Q: What does PBEsol on HSE06 geometries give for interstitial Hf in diamond cubic Si (space group Fd-3m) (charge 0, spin 1, about C3v symmetry, nucleus: Si with 4 Si at 2.31 to 2.46 Å and 1 Hf at 2.52 Å, 2.52 Å from the atom with the most spin, mean of 3 alike) (remark: the ground state is unsure; sensitive to the k-mesh)?
A: The net spin on the atom (in its Voronoi cell) is 0.050 electrons.

Task: estimate the ωB97X-D3(BJ) result for gaseous W(vinyl)Cl5 (name: pentachloro(vinyl)tungsten).
Answer: Hirshfeld charge on the W atom 0.57 e, Hirshfeld charge on the vinyl ligand -0.09 e, least positive Hirshfeld charge on one Cl atom -0.12 e and most positive Hirshfeld charge on one Cl atom -0.07 e

Task: estimate the HSE06-D3//r2SCAN+rVV10 result for Hf(MeCp)2Me(OMe) adsorbed on amorphous Si3N4 with 4.3 NH2 and 4.3 NH per nm² (molecular adsorption, coverage 0.43 nm⁻²) (remark: not checked against measurements; one small patch, and a learned potential made the glass; the surface is metastable, as it has a lower form).
Answer: adsorption energy (negative if bound) -1.15 eV

Task: estimate the optB88-vdW//rev-vdW-DF2 result for MoOBr/MoSi<sub>2</sub>(10-11) (hexagonal phase, Si termination) (remark: the same calculation in rev-vdW-DF2 missed its lab check on binding energies).
Answer: harmonic free energy of adsorption at 10 Pa (200 °C) -3.98 eV, harmonic free energy of adsorption at 10 Pa (300 °C) -3.67 eV and harmonic free energy of adsorption at 10 Pa (400 °C) -3.37 eV

Task: estimate the HSE06-D3(BJ)//r2SCAN+rVV10 result for the reaction RuO3(OH)* + H2 → RuHO3* + H2O on hydroxylated monoclinic ZrO2(-111), with 4.5 bridging OH per nm², carrying the product of O-H* + RuO4 → O-RuO3(OH)* (1.33 nm² periodic slab model) (remark: not checked against measurements).
Answer: activation barrier (from the adsorbed state) 1.03 eV, transition-state energy (relative to the separated reactants) 0.91 eV, reaction energy (from the separated reactants to the adsorbed products) -0.19 eV, reaction energy (from the separated reactants to the separated products) 0.63 eV, reaction energy (from the separated reactants to the separated products, with the surface annealed) 0.08 eV and desorption energy of the gaseous product 0.82 eV

Task: estimate the HSE06 ΔSCF on r2SCAN geometries result for an In atom (with a share of the trapped electrons; neighbours O at 2.16, 2.18, 2.21 and 2.37 Å; nearest metal In at 2.92 Å; 2.87 Å from the defect) at interstitial H (charge -1; as a hydroxyl; nearest metals Ga at 2.4 Å, In at 2.8 Å, In at 2.9 Å, In at 3.1 Å and Ga at 3.1 Å) in amorphous In-Ga-Zn-O (In:Ga:Zn = 3:2:1) (remark: not checked against measurements; a learned potential made the glass; metals trap two of the electrons, and in HSE06 such forms are almost never as stable as charge +1; includes a lasting rearrangement of the glass; without the cell's charged background, about 0.2 eV higher per unit of positive charge).
Answer: core-level In 3d binding-energy shift (relative to its element's mean in the defect-free film) -0.23 eV

Q: What does transition-state theory with Eckart tunneling on PW6B95-D3(BJ)//ωB97X-D3(BJ) give for the gas-phase reaction HN(CH3)2 + Si(CH3)(OSiH3)3 → CH4 + Si(OSiH3)3(N(CH3)2) (second reactant: a molecular model of a methyl; surface modeled: a low-k organosilicate) (remark: not checked against measurements)?
A: The log10 of the rate constant in cm³ molecule⁻¹ s⁻¹ (100 °C, high-pressure limit) is -39.4, the log10 of the rate constant in cm³ molecule⁻¹ s⁻¹ (200 °C, high-pressure limit) is -34.2, the log10 of the rate constant in cm³ molecule⁻¹ s⁻¹ (300 °C, high-pressure limit) is -30.7 and the log10 of the rate constant in cm³ molecule⁻¹ s⁻¹ (400 °C, high-pressure limit) is -28.2.

Task: estimate the RPBE+D4 result for Rh self-diffusion along the coincidence interface of Rh(111) with two sheets of graphene (coincidence lattice of 13:16 surface meshes, azimuthal rotation 13.9°, graphene strained by -1.6% and -1.6%) (remark: the same calculation in r2SCAN missed its lab check; an idealized interface; its dispersion energy is unsure).
Answer: formation energy of the Rh vacancy 1.71 eV and formation energy of the Rh self-interstitial 2.03 eV

Q: What does transition-state theory on optB88-vdW//r2SCAN+rVV10 give for the reaction Mo(NMe2)4 → C8H23MoN4* + H* (by C-H scission, on the surface's metal atoms; Mo(NMe2)4 = tetrakis(dimethylamido)molybdenum) at a full inhibitor layer of acetic acid (bound by AcOH → C2H3O2* + ½ H2; 5.6 per nm²) on clean TiN(100) (1.78 nm² surface unit cell, gas-phase pressure of 10 Pa) (remark: not checked against measurements; from a constrained structure, not a true saddle; its electronic state is in doubt; with estimated vibrations)?
A: The Arrhenius activation energy of the reaction from the adsorbed state (250 °C) is 3.26 eV and the log10 of the rate constant of the reaction from the adsorbed state in s⁻¹ (250 °C) is -23.4.

Q: What does r2SCAN meta-GGA give for an O atom (bonded to 1 In, 1 Ga and 1 Zn; 3.99 Å from the defect) at an O vacancy holding one H (charge -1; as H on metal; the missing O was bonded to 2 In and 1 Ga; nearest metals Ga at 1.6 Å, In at 2.1 Å, In at 2.7 Å, Ga at 3.5 Å and Ga at 3.6 Å) in melt-quenched amorphous InGaZnO<sub>4</sub> (quench rate 270 K/ps) (remark: not checked against measurements; a learned potential made the glass; it may ionize in a larger cell; metals trap two of the electrons, and in HSE06 such forms are almost never as stable as charge +1; without the cell's charged background, about 0.2 eV higher per unit of positive charge; with the core hole its sign may differ)?
A: The initial-state O 1s binding-energy shift (relative to its element's mean in the defect-free film) is -0.24 eV and the initial-state O 1s binding-energy shift (relative to the same atom without the defect) is -0.07 eV.

Task: estimate the ωB97M-V/SMD//B3LYP-D4 result for the aqueous cleavage of the Si-Si bond of SiH(OSiH3)(SiH3)-SiH3 (a cluster model of silicon's native oxide) by HF2⁻ (3 further explicit waters, etchant at 1 mol/L, associative path) (remark: this method missed its lab check; rough, as its top isn't a saddle).
Answer: Gibbs energy barrier at 25 °C (largest rise from the reactants or any minimum reached first) 77.9 kJ/mol, log10 of the Eyring rate per bond in s⁻¹ (25 °C, 1 mol/L of etchant) -0.8 and log10 of the second-order Eyring rate constant per bond in L mol⁻¹ s⁻¹ (25 °C, dilute limit) -0.8

Q: What does optB86b-vdW give for a bilayer of WSSe (S-W-Se from the bottom) on MoSSe (S-Mo-Se from the bottom) midway between AbA BaB and AbA CbC stacking (stacking written from the bottom layer up, anion sites capitalized, lattice mismatch fully accommodated by strain) (remark: not checked against measurements)?
A: The electrostatic potential step (vacuum above minus below) is 1420.9 mV.

Q: What does r2SCAN-D4/SMD//B3LYP-D4 with 12 explicit outer waters give for [Pt(OH)<sub>4</sub>(H<sub>2</sub>O)<sub>2</sub>](aq) + H⁺(aq) + Cl⁻(aq) = [PtCl(OH)<sub>3</sub>(H<sub>2</sub>O)<sub>2</sub>](aq) + H<sub>2</sub>O (remark: not checked against measurements, and ωB97M-V/SMD's mean absolute error on binding constants is 1.8 log units)?
A: The log10 of the equilibrium constant at 25 °C is 5.1.

Task: estimate the r2SCAN+rVV10 result for polar orthorhombic (Pca21) HfO<sub>2</sub> with 12.5% Ce on the cation sites, the dopants filling adjacent cation planes in turn, normal to the a axis (σ = 0, Hf<sub>28</sub>Ce<sub>4</sub>O<sub>64</sub> supercell).
Answer: mean Bader charge of Ce 2.41 e, mean Bader charge of Hf 2.73 e and mean Bader charge of O -1.35 e

Q: What does rev-vdW-DF2 give for CH<sub>3</sub>/Ir(111) (remark: this method missed its lab check on binding energies)?
A: The harmonic free energy of adsorption at 10 Pa (200 °C) is -1.03 eV, the harmonic free energy of adsorption at 10 Pa (300 °C) is -0.81 eV and the harmonic free energy of adsorption at 10 Pa (400 °C) is -0.58 eV.

Task: estimate the vdW-DF2 result for AlMe2Cl adsorbed on bare Co(0001) (coverage 1.19 per nm², intact) (remark: partly dissociated, with a bond stretched by over 18%; at best metastable, as a reacted form is lower in r2SCAN+rVV10).
Answer: shortest bond from adsorbate Cl to surface Co 2.50 Å